First-principles data

We ran N12-SX on Sr2MnZnO2Se2 [P3m1] and found that its highest spin magnetic moment among all atomic sites is 4.307 μB and its median photon energy hν for optical transitions is 7.371 eV.

When a 2D sheet of CrSCl (bilayer, parallel stacking, Cl over Cr) is calculated with TM (remark: doubtful), the highest spin magnetic moment among all atomic sites is 2.967 μB.

When CaMnO2 [Pmmn] (superlattice, 2/2 stacking) is calculated with DFT (r2SCAN), the highest spin magnetic moment among all atomic sites is 4.520 μB.

When CuAgAlFeS4 [P2] (superlattice, 2/2 stacking) is calculated with N12-SX (remark: not the ground state), the highest spin magnetic moment among all atomic sites is 3.640 μB.

When PbFCl-type NdSeF is calculated with DFT (PBEsol), the highest spin magnetic moment among all atomic sites is 2.901 μB.

When MnPtSe2S2 [P21/m] (2 + 2 superlattice) is calculated with hybrid DFT (HSE06), the highest spin magnetic moment among all atomic sites is 3.688 μB.

When CdNiSn2N4 [I-4] (superlattice, 1/1 stacking) is calculated with hybrid DFT (HSE06), the highest spin magnetic moment among all atomic sites is 1.584 μB.

When Cu2CrSbTe4 [R-3m] (superlattice, 1/1 stacking) is calculated with DFT (r2SCAN), the highest spin magnetic moment among all atomic sites is 3.405 μB.

When Cs2MoI6 [P-3m1] is calculated with hybrid DFT (HSE06), the highest spin magnetic moment among all atomic sites is 1.826 μB.

We ran hybrid DFT (HSE06) on Eu2Li2Te2HF [P-4m2] (superlattice, 1/1 stacking) and found that its highest spin magnetic moment among all atomic sites is 6.717 μB.

When K2RuI6 [Fm-3m] is calculated with DFT (PBEsol), the highest spin magnetic moment among all atomic sites is 1.167 μB.

We ran DFT (PBEsol) on MnZnMo2O8 [P-1] (2 + 2 superlattice) and found that its highest spin magnetic moment among all atomic sites is 3.703 μB.